DFT results

## Si-I, Sn–Si complex (Sn_{Si}–Siᵢ), charge state +1, total spin 1/2, point group approx. Cs
PBEsol on HSE06 geometries results
remark: this charge is never the stable one
net spin on all the Si atoms: 0.99 electrons
net spin on all the Sn atoms: 0.01 electrons